rev-vdW-DF2 predicts that the reaction cyclo[CCH2CH2CCHCH2CH2CH]* → cyclo[CCCH2CH2CCHCH2CH2]* + H* on Ir(211) (remark: this method missed its lab check) has a reaction barrier measured from the adsorbed reactant of 0.03 eV.
rev-vdW-DF2 gives the reaction COOH* → CO* + OH* on N/Ti-terminated TiN(100) (remark: this method missed its lab check; the saddle is mainly another motion than the bond's breaking) a reaction barrier measured from the adsorbed reactant of 0.40 eV.